formula	space group	case	method	remark	ΔEf [eV/atom]	experiment
WMoRuRh	P4mm	1 + 1 superlattice	PET-OMat-S (machine-learned potential)	-	-0.06	-
FeCo2Pt2Pd3	P4/nmm	2:2 superlattice	DFT-LDA	doubtful: it includes the strain energy of another functional's geometry	0.01	-
Ge4SPoTe2	Fmm2	-	r2SCAN meta-GGA	-	-0.01	-
KTiO3	C2/m	-	rMS-RPBEl	doubtful: it includes the strain energy of another functional's geometry	-2.12	-
Pt6AgAu	P4/mmm	2:2 superlattice	TM	doubtful: it includes the strain energy of another functional's geometry	0.04	-
HfFeIr2Co2AlGa	Pm	2 + 2 superlattice	DFT (PBEsol)	-	-0.49	-
zircon-type ScVO4	I41/amd	-	OFR2	doubtful: it includes the strain energy of another functional's geometry	-3.01	-
MnB2	P6/mmm	-	SevenNet-0 (machine-learned potential)	not the ground state	-0.35	formation enthalpy = -94.14 kJ/mol (298 K)